Computed values

According to PBE0-D3(BJ), the gas-phase reaction TaF5 + H2S → TaF4(SH) + HF has an imaginary frequency of the transition state (absolute value) of 626 cm^-1, a length of the S-H bond being cleaved at the first-order saddle point of 1.654 angstrom, a length of the Ta-F bond being cleaved at the first-order saddle point of 2.135 angstrom, a dTS(F-H), forming bond of 1.147 angstrom and a dTS(Ta-S), forming bond of 2.584 angstrom.
At the ωB97M-V//ωB97X-D3(BJ) level, gaseous POI (name: iodooxophosphorus) shows a contribution of phosphorus 3p atomic orbitals to the molecular orbital holding the excess electron in the relaxed anion of 68 %, a contribution of oxygen 2p atomic orbitals to the molecular orbital holding the excess electron in the relaxed anion of 23 %, a contribution of iodine 5p atomic orbitals to the molecular orbital holding the excess electron in the relaxed anion of 5 % and an excess-electron orbital RMS radius (optimised anion) of 1.8 angstrom.
At the r2SCAN level, an extra F atom in amorphous TiSi (mean over cells) (remark: not checked against measurements; a site's energy may be too low, if the glass itself settled; a most stable site has a host atom moved to another place, and a lower one may have been missed; a saddle's energy may be too low, if the glass itself settled; a learned potential made the glass) shows a zero-point correction to the activation energy of diffusion of -0.03 eV.
According to unimolecular rate theory on ωB97M-V//PBE0-D3(BJ), gaseous SiBr3N(CH3)2 (at 10 Pa with 100 Pa N2 as the bath gas) (remark: this method missed its lab check on main-group rates) has a log10(k_max / s⁻¹) for total one-step unimolecular decomposition at 100 °C, with k_max an upper bound of -30.5, a log10(k_max / s⁻¹) for total one-step unimolecular decomposition at 200 °C, with k_max an upper bound of -20.4, a log10(k_max / s⁻¹) for total one-step unimolecular decomposition at 300 °C, with k_max an upper bound of -13.5, a log10(k_max / s⁻¹) for total one-step unimolecular decomposition at 400 °C, with k_max an upper bound of -8.6 and a conservative (lower-bound) decomposition temperature, total one-step unimolecular rate of 0.01 s⁻¹ of 605 °C.